Ag2CuC3N3S3 in No. 8 by r²SCAN -> formation enthalpy 0.17 eV/atom